Compound & Symmetry & System & Functional & Result \\
\hline
orthorhombic MoTi (100) surface & Pmmn & 6.6 Å film & r2SCAN & mean nearest-neighbour distance 2.617 Å; geometric slab thickness excluding atomic radii 4.693 Å; shortest nearest-neighbor distance 2.530 Å \\
tetragonal NiZr$_{4}$Ge (100) surface & I422 & 6.5 Å film & r2SCAN & mean nearest-neighbour distance 2.669 Å; geometric slab thickness excluding atomic radii 4.878 Å; shortest nearest-neighbor distance 2.589 Å \\
RhSbO4 & P21/c & (010) surface, 6.9 Å film & HSE06 & mean nearest-neighbour distance 1.951 Å; geometric slab thickness excluding atomic radii 6.539 Å; shortest nearest-neighbor distance 1.904 Å \\
trigonal ZnHgMg$_{2}$Te$_{4}$ (11-20) surface & P3m1 & 11.2 Å film & r2SCAN & mean nearest-neighbour distance 2.714 Å; geometric slab thickness excluding atomic radii 9.779 Å; shortest nearest-neighbor distance 2.568 Å \\
rhombohedral Ag$_{2}$PdBa (10-10) surface & R-3m & 8.0 Å film & r2SCAN & mean nearest-neighbour distance 2.804 Å; geometric slab thickness excluding atomic radii 9.015 Å; shortest nearest-neighbor distance 2.670 Å \\
FePd2Cu & P4/mmm & (110) surface, 7.7 Å film & r2SCAN & mean nearest-neighbour distance 2.568 Å; geometric slab thickness excluding atomic radii 5.897 Å; shortest nearest-neighbor distance 2.523 Å \\
monoclinic BiZnMg & C2/m & two-dimensional structure, 3 layers & rVV10 & mean nearest-neighbour distance 2.769 Å; vertical distance between the top and bottom atoms 19.51 Å; average interlayer spacing 7.428 Å \\
rhombohedral Ni$_{3}$PdCo (11-20) surface & R3m & 5.1 Å film & r2SCAN & mean nearest-neighbour distance 2.394 Å; geometric slab thickness excluding atomic radii 4.261 Å; shortest nearest-neighbor distance 2.315 Å \\
HfTiNi2Si2 & R3m & (11-20) surface, 6.0 Å film & r2SCAN & mean nearest-neighbour distance 2.348 Å; geometric slab thickness excluding atomic radii 4.175 Å; shortest nearest-neighbor distance 2.299 Å \\
Y2CuSe & Cmcm & (100) surface, 11.6 Å film & r2SCAN & mean nearest-neighbour distance 2.784 Å; geometric slab thickness excluding atomic radii 10.54 Å; shortest nearest-neighbor distance 2.635 Å \\
tetragonal AuPtTi (100) surface & P4/nmm & 10.1 Å film & r2SCAN & mean nearest-neighbour distance 2.611 Å; geometric slab thickness excluding atomic radii 8.519 Å; shortest nearest-neighbor distance 2.492 Å \\
tetragonal Ru$_{3}$VGe$_{2}$ (101) surface & P4/mmm & 11.3 Å film & r2SCAN & mean nearest-neighbour distance 2.497 Å; geometric slab thickness excluding atomic radii 10.42 Å; shortest nearest-neighbor distance 2.357 Å \\